Computed values

We ran PBE on BaPbTiSnO6 [P42/mmc] (-0.8% uniaxial strain along [001]) (remark: doubtful) and found that its hole mass (harmonic mean over directions) is 1.607 m_e. We ran PBE on trigonal Al2 As1 Ca1 Ga1 [No. 156] and found that its lowest optical phonon at the zone centre (negative if imaginary) is 73.09 cm⁻¹.